Al2AsGa2Sb3 (Cm, No. 8), (010) facet, 10.7 Å slab
functional: rMS-RPBEl
valence band maximum below the vacuum level: 4.74 eV

Hf2Te3 (P21/m), (100) surface, 13.9 Å film
functional: HSE
valence band maximum below the vacuum level: 4.42 eV

MnBiS2Cl (Pnma), (010) surface, 3.8 Å film
functional: LDA
remark: not the ground state
valence band maximum below the vacuum level: 5.57 eV

PbSe2Sn (P4/nmm, No. 129), (100) facet, 6.5 Å slab
functional: HSE
valence band maximum below the vacuum level: 4.51 eV

Mg3O6W (P2_1/c, No. 14), (001) facet, 11.3 Å slab
functional: N12-SX
valence band maximum below the vacuum level: 6.81 eV

HfS5Se3Sn3 (Pm, No. 6), two-dimensional crystal, 2L
functional: rVV10
valence band maximum below the vacuum level: 6.14 eV

Cs2STe2Zn2 (C2/m, No. 12), (110) facet, 8.2 Å slab
functional: r²SCAN+D4
valence band maximum below the vacuum level: 3.98 eV

PbSnSSe (R3m), (11-20) surface, 6.3 Å film
functional: MS1
remark: doubtful: the cells may differ in a second way, such as a distortion that only some of them made, so their differences needn't come from the stated change
valence band maximum below the vacuum level: 4.46 eV

I3Tl (Pnma, No. 62), (010) facet, 15.5 Å slab
functional: GGA-PBEsol
valence band maximum below the vacuum level: 5.92 eV

BaCaCdAsBi (Cmc21), (100) surface, 4.6 Å film
functional: SG4
valence band maximum below the vacuum level: 2.81 eV

AlO3Y (Pnma, No. 62), (001) facet, 5.2 Å slab
functional: HSE
valence band maximum below the vacuum level: 6.58 eV

Ag2CdGeSe3Te (Cm, No. 8), (010) facet, 8.4 Å slab
functional: HISS
valence band maximum below the vacuum level: 6.47 eV